Simulation summary

The recoil ejection of SiHCl2 from the surface of H/Si0.5Ge0.5(100)-(2×1) (1 H per dimer atom) + HCl (4.9 nm⁻²) (kick along the outward normal to the group SiHCl2 as a whole, which has 1 Si-Ge bond to the surface and whose Si lies 2.42 Å below the highest atom, 1.22 nm² cell at 0 K, one trajectory after a recoil of 2.918 eV) was studied in r²SCAN molecular dynamics (remark: may be off, as the trajectory didn't conserve energy well), where its kinetic energy of the SiHCl2 centre-of-mass motion normal to the surface after 22.79 fs equals 2.40 eV, its kinetic energy of the SiHCl2 centre-of-mass motion normal to the surface after 49.19 fs equals 1.56 eV, its kinetic energy of the SiHCl2 centre-of-mass motion normal to the surface after 82.19 fs equals 0.80 eV, its kinetic energy of the SiHCl2 centre-of-mass motion normal to the surface after 132.79 fs equals 0.28 eV, its kinetic energy of the SiHCl2 centre-of-mass motion normal to the surface after 220.79 fs equals 0.11 eV and its kinetic energy of the SiHCl2 centre-of-mass motion normal to the surface after 352.79 fs equals 0.05 eV.